First-principles data

Sn2SiGe3 (space group P3m1), neutral Sn-on-Si antisite defect (Sn_Si), 24-atom supercell, referenced to the pure elements by SevenNet-0 (machine-learned potential) => defect formation energy 0.04 eV
SnZnO3 (space group R32), neutral Zn-on-Sn antisite defect (Zn_Sn), 40-atom supercell, referenced to the pure elements by SevenNet-0+D3(BJ) (machine-learned potential) => defect formation energy 3.68 eV
C5Si (space group P3m1), neutral C vacancy (V_C) (site 2 of 5), in-plane biaxial strain of +0.75%, (0001) orientation (pseudocubic {111}), 54-atom simulation cell, Si-rich growth conditions by DFT (PBE) (remark: doubtful: it includes the strain energy of another functional's geometry) => defect formation energy 0.88 eV
SnSiC2 (space group P3m1), neutral Sn-on-Si antisite defect (Sn_Si) (site 3 of 3), 36-atom supercell, referenced to the pure elements by DFT (PBEsol) => defect formation energy 1.43 eV
Co4GeSi3 (space group R3), neutral Si-on-Ge antisite defect (Si_Ge), 32-atom supercell, referenced to the pure elements by DFT (PBE) => defect formation energy -0.91 eV
AlGa3As4 (space group Pm), neutral Al-on-As antisite defect (Al_As) (site 6 of 8), 32-atom supercell, referenced to the pure elements by PBE+D3(BJ) (remark: doubtful: it includes the strain energy of another functional's geometry) => defect formation energy 2.75 eV
Mo2SSe3 (space group P3m1), neutral Li interstitial, 24-atom cell, from the pure elements by DFT (LDA) (remark: doubtful: it includes the strain energy of another functional's geometry) => defect formation energy -0.69 eV
SrBa3 (space group Fm-3m), neutral Ba vacancy (V_Ba) (next to 8 Ba), barium-rich, 32 atoms/cell by DFT (PBE) (remark: doubtful: it includes the strain energy of another functional's geometry) => defect formation energy 1.79 eV